| Crystal | Symmetry | Theory | Result |
|---|---|---|---|
| TbPdIn | P-62m | r2SCAN | density 9.67 g/cm³; energy above competing phases -39 meV/atom; states at Fermi level 0.82 per eV per atom |
| hexagonal NiWN2(10-14) | P6_3/mmc | r2SCAN | work function 4.99 eV |